* ZrCoNiSn in F-43m, (110) surface, 4.4 Å film: DFT (r2SCAN) surface energy per unit area 1.49 J/m2
* In3Al2PAs4 in Imm2, (100) surface, 4.1 Å film: hybrid DFT (HSE06) surface energy per unit area 0.53 J/m2
* UPt₃ in P6₃/mmc, no. 194, (0001) facet, 9.9 Å thin film: PET-OMat-S (machine-learned potential) surface energy per unit area 1.20 J/m2
* Zr5TiZn4 in P4/mmm, (110) surface, 4.6 Å film: hybrid DFT (HSE06) (remark: doubtful: it includes the strain energy of another functional's geometry) surface energy per unit area 1.76 J/m2
* L10 PdCd, (110) facet, 10.6 Å thin film: mBEEF (remark: doubtful: it includes the strain energy of another functional's geometry) surface energy per unit area 0.96 J/m2
* CsKNa₂Te₂ in P3̄m1, no. 164, (101̄0) facet, 13.9 Å thin film: AM05 (remark: doubtful: it includes the strain energy of another functional's geometry) surface energy per unit area 0.47 J/m2
* ordered Hf₂.₅Ti₀.₅Rh₂ in P4/mmm, no. 123, (110) facet, 9.2 Å thin film: HSEsol (remark: doubtful: it includes the strain energy of another functional's geometry) surface energy per unit area 1.73 J/m2
* V₅Mo₄Rh in P4/mmm, no. 123, (110) facet, 6.4 Å thin film: MACE-MPA-0 (machine-learned potential) surface energy per unit area 2.59 J/m2
* HfRuPtSi₂ in I4̄m2, no. 119, (100) facet, 3.9 Å thin film: hybrid DFT (HSE06) (remark: doubtful: it includes the strain energy of another functional's geometry) surface energy per unit area 1.98 J/m2
* Pb₂CdSnTe₄ in P4mm, no. 99, (110) facet, 6.3 Å thin film: PET-OMAD-S (machine-learned potential) surface energy per unit area 0.16 J/m2
* RuCo₃Ni₃ in R3m, no. 160, (112̄0) facet, 6.3 Å thin film: SevenNet-0 (machine-learned potential) surface energy per unit area 2.27 J/m2
* NbRh in Pmma, (100) surface, 20.4 Å film: DFT (LDA) (remark: doubtful: it includes the strain energy of another functional's geometry) surface energy per unit area 2.59 J/m2